## surface-fluorinated bixbyite In2O3(111) (F coverage: 3.4 atoms/nm²), ligand transfer F* + SiCl3(CH3) → Cl* + SiFCl2(CH3), which hands Cl to a top In atom (originally bonded to 3 O and 3 F), A = 1.78 nm² per surface cell
r²SCAN+rVV10 results
qTS(In) of the reacting atom (Bader): 2.01 e
qTS(F) of the reacting atom (Bader): -0.87 e
qTS(Si) of the reacting atom (Bader): 3.00 e
qTS(Cl) of the reacting atom (Bader): -0.69 e